Simulation summary

## Pt2NiCuAl5(11-20) surface (space group P3m1, trigonal), 4.0 Å thick layer
r2SCAN results
density of states N(E) averaged over approximately EF ± 0.2 eV: 0.508 states/eV per atom

## TiTaCoAl3(010) surface (space group Amm2, orthorhombic), 3.8 Å thick layer
PBEsol results
magnetic moment: 0.00 μB per atom